Calculated properties

Formula, Symmetry, Case, Theory, Remark, Result
gaseous Ge(SiMe3)Cl3, -, name: trichloro(trimethylsilyl)germane, G0W0@ωB97X-D3(BJ)//ωB97X-D3(BJ), not checked against measurements, "IE of occupied level 12, numbered from the top with degenerate levels merged 22.7 eV; IE of occupied level 13, numbered from the top with degenerate levels merged 23.7 eV; IE of occupied level 14, numbered from the top with degenerate levels merged 24.5 eV; IE of occupied level 15, numbered from the top with degenerate levels merged 25.7 eV"
monoclinic ZrO₂, -, "Cl_{O}–Fᵢ pair, charge +1, spin 1/2, on the O site with 3 Zr at a mean 2.09 Å, about C1 symmetry, nucleus: Zr with 7 O at 2.06 to 2.26 Å, 2.26 Å from the atom with the most spin", r²SCAN on HSE06 geometries, this charge is never the stable one; the isotropic part is numerically unsure by about 3 MHz; the isotropic part lacks core polarization; in a test radical the isotropic part was over 25% off the all-electron value, isotropic ⁹¹Zr HFCC 7.26 MHz
single Bi adatom on monolayer WSe₂, -, -, rev-vdW-DF2, the same calculation in r2SCAN+rVV10 missed its lab check on barriers; a closer site of lower spin may have been missed, minimum activation energy for surface diffusion by hopping 0.023 eV
bilayer of boron phosphide on MoSSe (S-Mo-Se from the bottom) in AbA Ba stacking, -, "stacking notation starts at the bottom, capitals mark anions, common in-plane lattice imposed on the layers", r²SCAN+rVV10, not checked against measurements, calculated energy band gap 1.14 eV
4H-SiC, -, "Re_{Si}, 4H polytype, charge 0, spin 1/2, on the hexagonal site of Si, about Cs symmetry, nucleus: Si with 4 C at 1.86 to 1.89 Å, 3.11 Å from the atom with the most spin", r²SCAN on HSE06 geometries, a mean over unlike nuclei or directions, local spin population from Voronoi analysis 0.016 electrons
amorphous InGaZnO_x (In/Ga/Zn molar ratio 5/1/3), -, "In atom (bonded to 6 O; 3.70 Å from the defect) at interstitial H (charge -1; as H on metal; nearest metals In at 1.8 Å, In at 1.9 Å, Zn at 2.8 Å, Ga at 2.9 Å and Zn at 3.2 Å)", LAK on r²SCAN geometries, "such values missed their lab check, which had only other elements; a learned potential made the glass; usually not the lowest form at this charge", ¹¹⁵In quadrupolar coupling constant C_Q -150 MHz
2H-MoS2, P63/mmc, "Re on Mo's site, net spin 0 μB at charge +1 and 1 μB at charge 0", r²SCAN, such energies were too low in their lab check, "vertical optical transition energy for electron ionization at q = 0 0.38 eV; vertical optical emission energy, defect to valence band, charge 0 before capture 0.61 eV"
reaction of IrF₆ with CH₃CH₂OH to form Ir(CH₃CH₂O)F₅ and HF in the gas phase, -, -, PBE0-D3(BJ)//ωB97X-D3(BJ), the same calculation in ωB97M-V missed its lab check on transition metals' reaction enthalpies; strong spin-orbit coupling is left out, ΔH_r(T = 298 K) -70.3 kJ mol⁻¹
hydroxylated α-Al₂O₃(1-102) surface with 4.1 terminal and 4.1 bridging OH groups per nm², -, "surface Al atom (bonded to 5 O, and to S of the adsorbate; 1.6 Å below the adsorbate-free surface's top heavy atom) beside reacted H2S (split into SH (on Al) and H (on O)), coverage 0.82 × 10¹⁴ cm⁻²", r²SCAN on r²SCAN+rVV10 geometries, other products may be lower, "net Bader charge of the aluminum atom in the ground state 2.48 e; Al Bader charge (core-hole state, incl. hole charge) 2.77 e"
Os, #194, "N at a vacancy trap site, vacancies in thermal equilibrium, NH₃ and H₂ partial pressures of 1 bar each, neglecting compound formation", RPBE on rescaled r²SCAN geometries, not checked against measurements, base-10 logarithm of the solid solubility of nitrogen at 100 °C in atoms per matrix atom -66.3; base-10 logarithm of the solid solubility of nitrogen at 400 °C in atoms per matrix atom -36.0; base-10 logarithm of the solid solubility of nitrogen at 800 °C in atoms per matrix atom -21.8
"MoSi₂ deposited by thermal ALD (MoBr₄ pulse, then SiHCl₃ pulse, then H₂ pulse) on Mo/Si-terminated tetragonal MoSi₂(110)", -, "doses: 10 Pa for 2 s then 100 Pa for 10 s then 100 Pa for 10 s, with 5 s purges", a mean-field microkinetic model on rev-vdW-DF2 (worse than guessing on published processes), "this model missed its lab check; growth from the precursor alone may be false; some by-products' volatility is assumed; self-limited growth; the amount may depend on the film's assumed reach; the outcome rests on a by-product's vapour pressure, which is very unsure", net Mo gain per ALD cycle at a substrate temperature of 400 °C 18 atoms/nm²; net Si gain per ALD cycle at a substrate temperature of 400 °C 35 atoms/nm²
aqueous-phase conversion of [NbO(OH)₃(H₂O)₂] to [NbOBr(OH)₂(H₂O)₂] with uptake of Br⁻ and H⁺ and release of H₂O, -, -, r²SCAN-D4/SMD//B3LYP-D4 with no outer waters and a literature proton hydration energy, "not checked against measurements, and ωB97M-V/SMD's mean absolute error on binding constants is 9.3 log units", log K_eq at 25 °C 4.4
GaN(0001)–Al₂SiO₅ interface structure, -, N atom (bonded to 1 Si at 1.70 Å and 3 Ga at 2.02 to 2.08 Å; bonded to the added Si; 1.5 Å into the GaN from the interface at the Ga face (0001) of GaN) at a Ga dangling bond (backed by three N) with Si in place of the Ga (charge +2; 1.4 Å into the GaN from the interface at the Ga face (0001) of GaN) in a stack, PBEsol ΔSCF on HSE06 geometries, atoms' shifts narrowly missed their lab check; one small model of the interface, "N 1s binding energy shift with respect to the same atom without the defect 1.63 eV; N 1s chemical shift due to initial-state effects, relative to the same atom in the defect-free system 1.59 eV; N 1s chemical shift due to final-state effects, relative to the same atom in the defect-free system 0.04 eV"
magnesium at the coherent interface between Rh(111) and Ru(0001), -, "one impurity atom per 0.75 nm², near-coincidence match of 1:1 surface cells, in-plane rotation 0°, misfit accommodated by straining the ruthenium -0.6% and -0.6%", r²SCAN, "this method missed its lab check; an idealized interface, with no sites tried inside the Ru; the host has moments that may be an artifact; the conductor would break within itself first", "Rice-Wang embrittlement energy per solute atom, signed negative for embrittlers and positive for cohesion enhancers, solute ending up on the Rh fracture surface -0.67 eV; change in ideal work of separation per area, solute remaining on the Rh surface -0.14 J/m^2"
Ga₂O₃ (amorphous), -, "O atom (bonded to 3 Ga; 2.17 Å from the defect) at interstitial H (charge +1; as a hydroxyl; nearest metals Ga at 2.4 Å, Ga at 2.5 Å, Ga at 3.0 Å, Ga at 3.1 Å and Ga at 3.2 Å)", r²SCAN, "such values missed their lab check; a learned potential made the glass; the sign means little, as η is near 1", ¹⁷O QCC (C_Q) -4.70 MHz; η_Q 0.91
iridium oxide (IrO₂), #136, "vacancy-mediated migration of Mn, substitutional on the Ir site, paired with V_Ir", r²SCAN, this method missed its lab check; a saddle isn't fully relaxed; a lower path may be missing, diffusion activation energy at constant vacancy concentration 4.53 eV
Ti_Al at the Al-terminated θ-CuAl₂(001)/TiN(001) coincidence interface, -, "areal solute density 1/0.72 nm⁻², commensurate 1:4 surface cells, θ = 0°, ε(TiN) = 0.3%, 0.3%", r²SCAN, "not checked against measurements; an idealized interface, with no sites tried inside the TiN", impurity segregation energy at the most favourable site with respect to a substitutional lattice site in bulk CuAl₂ (negative = exothermic) -0.04 eV
adsorbed OH on Al/Cu-terminated θ-CuAl₂(101), -, cell cross-section 1.41 nm^2, rev-vdW-DF2, -, "work function for an areal density of 0.7 adsorbates per nm² 4.39 eV; mean Bader partial charge summed over each adsorbate, at 0.7 adsorbates per square nanometer -0.81 e"
NH adsorbed on Si-terminated CoSi₂(111) precovered with 9.9 N per nm², -, cell cross-section 1.12 nm^2, RPBE//rev-vdW-DF2, "the same calculation in rev-vdW-DF2 missed its lab check on clean surfaces; the surface itself rearranges; the layer rearranges into a higher form than its reference, and a lower one may exist; may include a further rebuilding of the surface", formation energy w.r.t. NH₃(g) + H₂(g) -0.02 eV; adsorption energy relative to that on the clean surface (positive = destabilized) -0.67 eV
one extra Y atom in amorphous SiC:H containing 42% H, -, "ensemble mean over amorphous models, lowest-energy site in each", r²SCAN+rVV10 on r²SCAN geometries, "not checked against measurements; the glass is a bond-switching model; a charge between them is left out, as it didn't stay on the guest; inside a band", charge-state transition level (+1/+3) referenced to the VBM -0.27 eV
otherwise hydrogen-covered germanium (110) surface, -, "reaction AsH2* + H* → AsH* + H2(g) (elimination from an adsorbed fragment; the group's H leaves with the other site's H) at two bonded surface atoms (Ge-AsH2 and Ge-H), periodic surface cell, 1.36 nm²", r²SCAN+rVV10, -, "d(H–H) at the TS (bond formed) 0.78 Å; TS bond length of the As–H bond that is cleaved 2.41 Å; TS bond length of the Ge–H bond that is cleaved 2.36 Å; ν_i(TS), lower bound 263 1/cm"
amorphous indium-zinc oxide (1:5 In:Zn), -, "O atom (neighbours Zn at 1.88 Å (which has 4 O), Zn at 1.93 Å (4 O), In at 2.07 Å (5 O); 3.32 Å from the defect) at an O vacancy (charge 0; the missing O was bonded to 3 In; nearest metals In at 1.8 Å, In at 1.9 Å, In at 2.3 Å, Zn at 3.1 Å and Zn at 3.2 Å), smeared by 1 eV, energy axis anchored to the peak position measured for ZnO", r²SCAN with half a core hole, such values missed their lab check; a learned potential made the glass, "oxygen K-edge XAS onset (0.25 Mb cross-section threshold) 530.08 eV; O K-edge XAS centroid (528–548 eV) 538.72 eV; E_peak (O K-edge XAS, peak 1 of 5) 530.7 eV; O K-edge XAS peak position (peak 2 of 5) 533.7 eV; energy position of peak 3 of 5 in the O K-edge absorption spectrum 536.5 eV; O K-edge XANES peak energy (peak 4 of 5) 541.3 eV"
amorphous InGaZnO_x (In/Ga/Zn molar ratio 3/2/1), -, "Ga atom (bonded to 4 O; 2.56 Å from the defect) at interstitial H (charge -1; as a hydroxyl; nearest metals Ga at 2.3 Å, Ga at 2.6 Å, Zn at 2.6 Å, Ga at 2.7 Å and In at 2.9 Å)", HSE06 on r²SCAN geometries, "such values missed their lab check; a learned potential made the glass; it may ionize in a larger cell; metals trap two of the electrons, and in HSE06 such forms are almost never as stable as charge +1", gallium-71 quadrupolar coupling C_Q -25.5 MHz
amorphous InGaZnO_x (In/Ga/Zn molar ratio 1/4/1), -, "Ga atom (bonded to 4 O; 3.03 Å from the defect) at an O vacancy holding two H (charge 0; as two H on metals; the missing O was bonded to 3 Ga; nearest metals Ga at 2.1 Å, Ga at 2.3 Å, Ga at 2.9 Å, Zn at 3.0 Å and Ga at 3.2 Å)", HSE06 on r²SCAN geometries, such values missed their lab check; a learned potential made the glass; includes a lasting rearrangement of the glass, gallium-71 quadrupolar coupling C_Q -18.4 MHz
reaction TiCpCl3* → TiCpCl2* + Cl* on Al-terminated Al3Ti(110) precovered with 2.9 CH3CH(CH2)CH3 per nm², -, cell cross-section 1.4 nm^2, rev-vdW-DF2, "the layer rearranges into a higher form than its reference, and a lower one may exist; the search may have missed a lower arrangement of the layer", "breaking Ti-Cl bond distance at the TS 3.18 Å; ν‡ (magnitude of the imaginary frequency, fixed slab) 69 1/cm; ZPVE correction to the forward barrier height 0.02 eV"
an O vacancy with added 2 F near the interface of amorphous HfO2 on amorphous SiO2, -, 0.8 Å into the amorphous SiO2 from interface 1, r²SCAN, one site in one model; shallow levels aren't counted, stable defect charge from VBM to CBM of amorphous HfO₂ 0.00 e
bixbyite Dy₂O₃, -, "Al_{Dy}, at the 8a Wyckoff position with 6 O nearest neighbours, average distance 2.28 Å", r²SCAN, this charge state isn't settled, Bader charge of the Al atom in charge state +3 2.56 e
solid Ga(C7H14NOS)3 (C7H14NOS has SMILES CC(C)N(C(=O)[S-])C(C)C), -, "molecular crystal, P-1 symmetry, primitive-cell Z = 2, hypothetical structure with the In analogue as template", r²SCAN-D4//rev-vdW-DF2, "the same calculation in rev-vdW-DF2 missed its lab check on differences between like compounds; melting and decomposition are ignored; this method overstates metal-organics' vapor pressures, on average over tenfold; the molecule's bonding changes as it leaves the crystal", common logarithm of the equilibrium vapor pressure in Pa at 25 °C -5.5; common logarithm of the equilibrium vapor pressure in Pa at 175 °C 3.2; common logarithm of the equilibrium vapor pressure in Pa at 225 °C 4.9; common logarithm of the equilibrium vapor pressure in Pa at 275 °C 6.3; sublimation temperature at 1 Torr vapor pressure 422 K
Ge-O bond breaking by F⁻(aq) in SiGe modeled as a GeH(SiH₃)₂-OH cluster, -, "3 additional explicit water molecules, 1 M etchant, associative mechanism", ωB97M-V/SMD//B3LYP-D4, "this method missed its lab check; no saddle was found, so a constrained structure stands in for it", electronic energy of the Ge–F bond-forming first transition state with respect to the separated reactants -3.9 kJ mol⁻¹
La-substituted polar orthorhombic HfO₂ with La on 6.25% of cation sites and 1.56% of the O sites vacant to compensate it, -, "(111) film, +3% biaxial strain, one Hf₃₀La₂O₆₃ SQS, lowest-barrier unconstrained switching path found, 32 f.u.", GGA-PBEsol, not checked against measurements; its saddle is one of uniform reversal, ΔE_sw (switching barrier) 31.1 meV per formula unit
Ti3SiC2, P63/mmc, "La on Ti's site, the lowest of the inequivalent sites", RPBE on r²SCAN geometries, not checked against measurements, dissolution energy of La with elemental bulk La and Ti as reference states 2.72 eV
hexagonal CdS, -, Pb_{Cd}, HSE, -, "zero-phonon energy for electron capture at a centre of charge +1 1.38 eV; lattice reorganization energy λ (e⁻ capture, initial q = +1) 0.53 eV; mean phonon energy ħω for electron capture at q = +1 35 meV; lower-bound estimate of the Huang–Rhys parameter S for electron trapping in charge state +1 15.2; classical barrier height E_b for radiationless electron capture at defect charge +1 0.34 eV; emission peak energy for radiative electron capture in charge state +1 0.85 eV"